First-principles data

Cu5Sb [C2/m] by r2SCAN meta-GGA -> lowest optical phonon at the zone centre (negative if imaginary) 77.30 cm⁻¹
Al4As5Ga [I-4] by r2SCAN meta-GGA (remark: doubtful) -> mean electron effective mass 0.32 electron masses
CaGaPO [P3m1] by evGW@r2SCAN -> calculated smallest direct gap 3.892 eV
AlInS2 [P-1] by DFT (PBEsol) -> transverse speed of sound in a polycrystal 1.767 km/s, elastic Debye temperature 205.7 K
Al4AsInSb4 [Cm] by DFT (PBEsol) (remark: doubtful) -> static dielectric constant 14.4
AuRuZn2 [Fm-3m], fixed RuCuZn2 cell by r2SCAN meta-GGA -> mean distance to the nearest neighbour 2.557 Å, mean distance from the Au site to its 8 nearest neighbours 2.557 Å
GeSi3TaW [P4mm], (100) in-plane biaxial strain of +1.6% by r2SCAN+SOC -> density of states within about 0.2 eV of the Fermi level 0.226 states/eV per atom
Li2Na2O4Sn [C2/m] by r2SCAN meta-GGA -> static dielectric constant 7.1
β-cuprous mercuric iodide, under uniaxial strain of +1.5% in the [001] direction by GFN1-xTB (tight binding) -> lowest optical phonon at the zone centre (negative if imaginary) 54.50 cm⁻¹
CsLaO8Te2 [P-3m1] by DFT (PBEsol) (remark: doubtful: two programs disagree under PBEsol) -> lowest optical phonon at the zone centre (negative if imaginary) 18.78 cm⁻¹
PbS3SeZr [Cmc2_1] by PET-OMat-S+D3(BJ) (machine-learned potential) -> shear modulus (Hill average) 18.24 GPa, Young's modulus (Hill average) 45.05 GPa, highest zone-centre vibration of the computed cell 508.4 cm⁻¹, Poisson's ratio (Hill average) 0.235
AgTeTl [P-6m2] by M06-SX -> calculated band gap 0.00 eV
S3SeVW [P3m1], (0001) in-plane biaxial strain of +1.5% by rVV10 -> density of states within about 0.2 eV of the Fermi level 0.346 states/eV per atom, spin polarisation near the Fermi level -67.55 %, largest spin moment on one atom 0.789 μB, energy relative to the unstrained cell 5.954 meV/atom, mean in-plane stress, positive in tension 3.240 GPa
Cu2ZnI4 [P-42m] by r2SCAN meta-GGA -> formation energy -0.55 eV per atom
scandium(III) selenide (Sc2Se3) [Pnma], (001) in-plane biaxial strain of +3% by r2SCAN meta-GGA -> energy relative to the unstrained cell 15.44 meV/atom, mean in-plane stress, positive in tension 3.676 GPa
Cu2GaInO4 [P2/m] by r2SCAN meta-GGA -> elastic Debye temperature 407.8 K
α-AuTi by RPA@r2SCAN (remark: doubtful: it includes the strain energy of another functional's geometry) -> formation energy -0.44 eV per atom
BaBi2Cu2 [P4/nmm] by HSE06 hybrid DFT -> elastic constant C44 26.28 GPa, Poisson's ratio (Hill average) 0.318, longitudinal speed of sound in a polycrystal 3.031 km/s, transverse speed of sound in a polycrystal 1.566 km/s, elastic Debye temperature 176.6 K
InSn2 [C2/m] by DFT (PBEsol) -> density of states within about 0.2 eV of the Fermi level 0.514 states/eV per atom, mean Fermi velocity 10.91 10⁵ m/s, Drude plasma energy (mean over directions) 9.806 eV, resistivity times mean free path, ρλ (mean over directions) 7.229 10⁻¹⁶ Ω m²
chalcopyrite magnesium silicon phosphide, under uniaxial strain of +1% in the [100] direction by r2SCAN meta-GGA -> energy relative to the unstrained cell 0.525 meV/atom, uniaxial stress, positive in tension 0.821 GPa
PdS2Ta [P-6m2] by OFR2 -> volume 17.5 Å³ per atom
L12 TaRh3 [Pm-3m] by DFT (PBEsol) -> calculated band gap 0.00 eV
Pt3Se4Te2 [P3m1] by r2SCAN+D3(BJ) -> formation energy -0.42 eV per atom
GaAlBP3 [P3m1], at 8 GPa by DFT (PBEsol) (remark: without LO-TO splitting) -> highest zone-center phonon frequency 742 cm⁻¹